Au10ZnAgSb2 [I4/mmm]; OFR2 (remark: doubtful: it includes the strain energy of another functional's geometry); energy of mixing ΔE_mix (reference states: Au5AgSb and Au5ZnSb, both in space group P4/mmm) 1.841 meV per atom